Computed values

DFT-PBEsol gives MoCoSi (F-43m) a compression modulus of 222 GPa.
PET-OMat-S+D3(BJ) (machine-learned potential) gives trigonal GaInSe2 (P-3m1) a compression modulus of 30 GPa.